- NiAs-type ScTe: WC D(E) averaged from about 0.4 eV below to about 0.4 eV above EF 0.785 states/eV per atom
- Sb3Te2 [R-3m]: r2SCAN D(E) averaged from about 0.4 eV below to about 0.4 eV above EF 0.489 states/eV per atom
- GaNbTa [I4mm]: PBEsol+SOC D(E) averaged from about 0.4 eV below to about 0.4 eV above EF 0.841 states/eV per atom
- MoPd2 [I4/mmm]: optB88-vdW D(E) averaged from about 0.4 eV below to about 0.4 eV above EF 0.777 states/eV per atom
- TiCaSb₂ [R3̄m]: r2SCAN D(E) averaged from about 0.4 eV below to about 0.4 eV above EF 0.401 states/eV per atom
- ZnRu₂Y₃ [P4/mmm]: SCAN (remark: doubtful: the average over energy may be far from the value at the Fermi level itself, and can even change the other way) D(E) averaged from about 0.4 eV below to about 0.4 eV above EF 0.600 states/eV per atom
- Cu2TlInSe4 [I-4], 1 + 1 superlattice: r2SCAN D(E) averaged from about 0.4 eV below to about 0.4 eV above EF 0.147 states/eV per atom
- Ti2CoAl2 [I4mm]: HSE06 D(E) averaged from about 0.4 eV below to about 0.4 eV above EF 0.461 states/eV per atom
- ScCd₂N [R3̄m]: r2SCAN D(E) averaged from about 0.4 eV below to about 0.4 eV above EF 0.554 states/eV per atom
- ZnY₃N [Pm3̄m]: r2SCAN-L D(E) averaged from about 0.4 eV below to about 0.4 eV above EF 0.786 states/eV per atom
- Ag₂CaGe₂ [I4/mmm]: MGGAC D(E) averaged from about 0.4 eV below to about 0.4 eV above EF 0.292 states/eV per atom
- Ga₃Al₃Pt₂Co₄ [Pmmm], SL with (m, n) = (1, 1): r2SCAN-L D(E) averaged from about 0.4 eV below to about 0.4 eV above EF 0.399 states/eV per atom